First-principles data

## pristine (100) surface of TiN, reaction Mo(CO)6 → Mo(CO)5* + CO* at a full inhibitor layer of pyridine (bound by pyridine → C5H4N* + ½ H2; 4.5 per nm²), supercell area of 1.78 nm²
optB88-vdW//r2SCAN+rVV10 results
remark: not checked against measurements; from a constrained structure, not a true saddle; its electronic state is in doubt; the inhibitors move aside, over an unknown barrier
activation barrier (from the adsorbed state): 4.42 eV

## clean tungsten (110) surface, reaction [C4H9S]* + HfCp(OMe)3 → OMe* + [C4H9S]Hf(C5H5)(OMe)2 (HfCp(OMe)3 = (cyclopentadienyl)trimethoxohafnium) at a full inhibitor layer of butanethiol (bound by BuSH → C4H9S* + ½ H2; 6.1 per nm²), less one molecule per cell,, 1.48 nm² surface unit cell, gas-phase pressure of 10 Pa
transition-state theory on optB88-vdW//r2SCAN+rVV10 results
remark: not checked against measurements; from a constrained structure, not a true saddle; the reference layer relaxed to a lower form; with estimated vibrations
log10 of the rate constant of the reaction from the adsorbed state in s⁻¹ (250 °C): -28.9

## clean ruthenium (0001) surface, reaction [C2H3O2]* + CoCp2 → C5H5* + [C2H3O2]Co(C5H5)* (CoCp2 = bis(cyclopentadienyl)cobalt) at a full inhibitor layer of acetic acid (bound by AcOH → C2H3O2* + ½ H2; 7.6 per nm²), supercell area of 1.57 nm²
r2SCAN+rVV10 results
remark: not checked against measurements; from a constrained structure, not a true saddle
transition-state energy (relative to the separated reactants): 4.41 eV
activation barrier (from the adsorbed state): 4.78 eV

## amorphous HfO2 surface with an OH density of 6.7 nm⁻², tetrakis(ethylmethylamido)hafnium adsorbed on a full inhibitor layer of ethanol (bound by EtOH + OH* → C2H5O* + H2O; 5.9 per nm²), 1.19 nm² surface unit cell, gas-phase pressure of 10 Pa
transition-state theory on r2SCAN+rVV10 results
remark: not checked against measurements; crowded by its periodic images; one patch of a glass that a learned potential made; with estimated vibrations
log10 of the equilibrium fractional coverage by the intact molecule, ignoring reactions (250 °C): -8.4